Calculated properties

compound  symmetry  case  method  remark  relaxation energy (electron capture at charge 0) [eV]
orthorhombic CaGaO(BO3)  Ccc2  Mg at the Ga position  r2SCAN with HSE06 band edges  further charges may be stable  1.24
La2TiO5  Pnma  N on O's site, site 4c at 0.26 0.25 0.38  r2SCAN with HSE06 band edges  -  1.34